Calculations on tetragonal (P42/nmc) ZrO2 with Ti on 37.5% of the cation sites (stress-free, one quasi-random Zr20Ti12O64 cell) with r²SCAN+rVV10 (remark: the tetragonal cell is distorted, and is tetragonal only on average) yield an average volume per cation of 32.64 Å^3.